Crystal  Space group  Case  Functional  Result
ordered Sn0.5Si0.5C  Pmm2, #25  -  rev-vdW-DF2  mean atomic volume 15.3 A^3/atom
NiGaZn2  P4/mmm, #123  +1.5% biaxial strain in the (001) plane  PET-OMAD-S (machine-learned potential)  ΔE vs. the undeformed cell 2.209 meV per atom; average in-plane stress (σ_xx + σ_yy)/2 (tensile > 0) 1.649 GPa